DFT results

Compound  Space group  Case  Method  Remark  Substitution energy [eV]
tetragonal CuHf2Bi3  P-4m2, No. 115  point defect Hg_Cu, 1 out of 4  vdW-DF  doubtful: it includes the strain energy of another functional's geometry  -0.2
orthorhombic Sc3Rh  Pnma, No. 62  point defect Lu_Sc (12-fold site), 1 out of 24  SOGGA  doubtful: it includes the strain energy of another functional's geometry  0.1
orthorhombic Mg2BiVO6  Cmcm, No. 63  point defect Se_O (4-fold site), 1 out of 24  r2SCAN+D3(BJ)  -  4.2
chalcopyrite CdGeP2  I-42d, No. 122  point defect Re_Cd, 1 out of 10  DFT-HSE06  doubtful: it includes the strain energy of another functional's geometry  2.2
2H-ScCuO2  P63/mmc, No. 194  point defect Y_Sc, 1 out of 8  DFT-r2SCAN  -  0.4
hexagonal Ti4GaC2As  P-6m2, No. 187  point defect Ta_Ti (site 2 of 2), 1 out of 16  PET-MAD-S 1.6 (machine-learned potential)  -  0.3
L21 MnCo2Al  -  manganese-site vanadium, 1 out of 8  DFT-PBEsol  -  -0.6
TaMo3S4Te4  Pm  I substituting for Te (site 3 of 4), 1 in 8  r2SCAN+rVV10  -  -0.4
tetragonal YB4  P4/mbm, No. 127  point defect Mo_Y, 1 out of 8  PET-OMat-S (machine-learned potential)  -  4.8
monoclinic Zn2Si2As3Sb  C2, No. 5  point defect Sn_Sb, 1 out of 4  DFT-r2SCAN  -  1.0
rhombohedral In5GaN6  R3, No. 146  point defect C_N (site 4 of 4), 1 out of 12  DFT-PBEsol  -  3.2
tetragonal PtNi3CuAl3  P4mm, No. 99  point defect Co_Pt, 1 out of 4  TM  doubtful: it includes the strain energy of another functional's geometry  1.0
kesterite-type Cu2ZnGeTe4  -  point defect Sn_Te, 1 out of 16  DFT-HSE06  doubtful: it includes the strain energy of another functional's geometry  2.0
β-FeSi2  -  point defect Au_Fe (site 2 of 2), 1 out of 8  PET-OMat-S (machine-learned potential)  -  2.8
tetragonal Mg5RhAg  P4/mmm, No. 123  point defect Ru_Rh, 1 out of 4  BEEF-vdW  -  1.3
Zr3AlC2 MAX phase  P63/mmc  B substituting for C, 1 in 16  DFT-HSE06  -  1.3